SrCa2MgPb2 (Pmn21), (100) surface, 10.2 Å film; PBE; work function: 3.29 eV